First-principles data

HSE06-D3(BJ)//r2SCAN+rVV10 run on amorphous SiO2 with 4.1 OH per nm², reaction [C2H3O2]* + Mo(MeCp)(CO)2(NO) → [C2H3O2]Mo(MeCp)(CO)(NO)* + CO (Mo(MeCp)(CO)2(NO) = dicarbonyl(methylcyclopentadienyl)(nitrosyl)molybdenum) at a full inhibitor layer of acetic acid (bound by AcOH + OH* → C2H3O2* + H2O; 3.4 per nm²), less one molecule per cell,, 1.45 nm² cell (remark: not checked against measurements; one patch of a glass that a learned potential made; the slab has a lower form) finished: E(adsorbed products) − E(separated reactants) = 0.75 eV
transition-state theory on optB88-vdW//r2SCAN+rVV10 run on fluorine-terminated TiN(111) with fluorine on every site that the next nitrogen layer would occupy, reaction F* + HfCp(NMe2)3 → NMe2* + Hf(C5H5)F(NMe2)2 (HfCp(NMe2)3 = (cyclopentadienyl)tris(dimethylamido)hafnium), 0.93 nm² surface unit cell, gas-phase pressure of 10 Pa (remark: r2SCAN+rVV10 missed its lab check on sticking probabilities; a lower path may exist; a structure isn't fully relaxed; crowded by its periodic images) finished: log10(net TOF / s⁻¹) at 150 °C, without competing reactions = -26.3, log10(net TOF / s⁻¹) at 250 °C, without competing reactions = -22.4, log10(net TOF / s⁻¹) at 350 °C, without competing reactions = -19.7, log10(net TOF / s⁻¹) at 450 °C, without competing reactions = -17.7
transition-state theory on r2SCAN+rVV10 run on bare Cu(111) surface, bis(ethylcyclopentadienyl)ruthenium adsorbed on a full inhibitor layer of butanoic acid (bound by nPrCOOH → C4H7O2* + ½ H2; 6.1 per nm²), less one molecule per cell,, 1.48 nm² surface unit cell, gas-phase pressure of 10 Pa (remark: not checked against measurements; the inhibitors move aside, over an unknown barrier; with estimated vibrations) finished: lg θeq for molecular adsorption at 250 °C, with no reactions considered = -9.1
transition-state theory on r2SCAN+rVV10 run on bare Ru(0001) surface, bis(ethylcyclopentadienyl)ruthenium adsorbed on a full inhibitor layer of acetone (bound by acetone → C3H5O* + ½ H2; 4.4 per nm²), less one molecule per cell,, 1.57 nm² surface unit cell, gas-phase pressure of 10 Pa (remark: not checked against measurements; with estimated vibrations) finished: lg θeq for molecular adsorption at 250 °C, with no reactions considered = -5.0
optB88-vdW//r2SCAN+rVV10 run on W(110)-(2×1)-O (0.5 ML, threefold hollow sites), reaction HfCl4 → HfCl3* + Cl* at a full inhibitor layer of (dimethylamino)trimethylsilane (bound by SiMe3(NMe2) → SiC3H9* + C2H6N*; 1.2 per nm²), supercell area of 1.70 nm² (remark: not checked against measurements) finished: E(adsorbed products) − E(separated reactants) = -1.26 eV
r2SCAN+rVV10 run on aminated monoclinic HfO2(001), with 3.8 bridging NH2 and 3.8 bridging OH per nm², HfCl4 adsorbed on a full inhibitor layer of butanethiol (bound by BuSH + NH2* → C4H9S* + NH3; 3.8 per nm²), less one molecule per cell,, 1.06 nm² cell (remark: not checked against measurements; the slab has a lower form) finished: molecular ΔE_ads (negative for binding) = -2.11 eV